Calculated properties

r2SCAN+rVV10+SOC gives W2Nb2Se3STe4 (P3m1, No. 156) (remark: doubtful: it includes the strain energy of another functional's geometry) an energy of mixing from WNbS2Te2 and WNbSe2Te2 in the P3m1 structure of 7.270 meV/atom.